{"formula": "cubic Ag2 Al1 F6 Na1", "sg": "Fm-3m, No. 225", "xc": "PET-MAD-S 1.6 (machine-learned potential)", "shear modulus (Hill average) [GPa]": 26.56, "Young's modulus (Hill average) [GPa]": 70.72, "elastic constant C11 [GPa]": 130.6, "elastic constant C12 [GPa]": 39.41, "elastic constant C44 [GPa]": 18.21, "Poisson's ratio (Hill average)": 0.331}
{"formula": "monoclinic ordered GaP0.6As0.4", "sg": "Cm, No. 8", "xc": "GFN1-xTB (tight binding)", "shear modulus (Hill average) [GPa]": 35.78, "Young's modulus (Hill average) [GPa]": 90.47, "Poisson's ratio (Hill average)": 0.264, "Vickers hardness (empirical estimate) [GPa]": 5.402, "longitudinal speed of sound in a polycrystal [km/s]": 5.117, "transverse speed of sound in a polycrystal [km/s]": 2.896}